Calculations on manganese substituting for cobalt (Mn_Co) in Sc2RuCo intermetallic in Fm-3m (substitution level 1/8) with r2SCAN (remark: doubtful) yield a density of states within about 0.4 eV of the Fermi level of 0.597 states/eV per atom, a spin polarisation near the Fermi level of -23.24 %, a net spin moment of the cell of 5.005 μB and a largest spin moment on one atom of 4.064 μB.

Calculations on Ta3Pd in Cmmm with LDA (remark: doubtful: it includes the strain energy of another functional's geometry) yield a formation energy of -0.15 eV per atom.